DFT results

orthorhombic Ta-Nb-Pb compound Ta<sub>4</sub>Nb<sub>4</sub>Pb [Imm2, #44] was studied in OFR2, where its theoretical band gap equals 0.0 eV.